crystal & space group & case & functional & formation energy [eV] \\
\hline
PtSn3Se8 & P-3m1 & neutral native Sn interstitial, 36-atom supercell, referenced to the pure elements & rVV10 & 0.06 \\
LaCI & - & neutral vacant C site in a sheet, 24-atom supercell, referenced to the pure elements & DFT-PBEsol & 1.21 \\